Simulation summary

According to r2SCAN+rVV10 shifted to the HSE06 gap, C₁₆H₂₀FeLiN in No. 2 has a refractive index at 589 nm at 27° to the c axis of 1.72, a principal refractive index at 589 nm (19° from b) of 1.74 and a refractive index at 589 nm in a direction 30° from the a axis of 1.84. According to r2SCAN meta-GGA, Pd₈Se in No. 139 has a bulk modulus of 171 GPa. According to r2SCAN meta-GGA, MgCoAl3 in Pnma has a magnitude of CQ(Co) of 17.6 MHz and a Co NQR frequency ν_NQR (highest line) of 3.41 MHz. At the r2SCAN meta-GGA level, CuLaPdY in No. 38 shows a mean La Bader volume of 23.7 Å³, a mean Y Bader volume of 18.1 Å³, a mean Pd Bader volume of 28.5 Å³ and a mean Cu Bader volume of 24.7 Å³. At the r2SCAN + SOC level, CeK₂N₆O₁₈ in No. 14 shows a band gap Eg including spin-orbit coupling (r2SCAN) of 1.80 eV. At the HSE06 hybrid DFT level, CsNaPdSb₂ in No. 63 shows a calculated electronic band gap of 1.06 eV. At the r2SCAN meta-GGA level, Cu₁₅Zn in No. 123 shows an unscreened Drude plasma frequency ħω_p of 8.54 eV, a lowest unscreened intraband plasma energy over electric-field directions of 8.44 eV, an energy of the lowest-lying plasmon of 10.44 eV, a plasmonic figure of merit −ε′/ε″ at 633 nm of 1.6, an αs (opaque sample) of 18 % and a luminous transmittance T_lum for a 10 nm thin film of 41 %. At the r2SCAN meta-GGA level, CoTi₂ in No. 227 shows an occupation n_3d per Ti atom of 2.9, a barycentre of the filled part of the Ti 3d band referenced to the Fermi energy of -1.75 eV, an occupation n_3d per Co atom of 7.9 and a barycentre of the filled part of the Co 3d band referenced to the Fermi energy of -2.16 eV.